Calculated properties

Crystal & System & Method & Quadrupole coupling eQVzz/h of ⁶⁹Ga [MHz] & Field-gradient asymmetry η & Net spin on the atom (in its Voronoi cell) [electrons] & Net s spin on the atom (in its PAW sphere) [electrons] & Net p spin on the atom (in its PAW sphere) [electrons] & Net d spin on the atom (in its PAW sphere) [electrons] \\
\hline
gallium nitride & Li at the Ga position next to Sn at the Ga position, charge 0, spin 1/2, about C1 symmetry, nucleus: Ga with 4 N at 1.93 to 1.95 Å, 1.94 Å from the atom with the most spin & HSE & 12.0 & 0.33 & -0.005 & -0.006 & -0.011 & 0.009 \\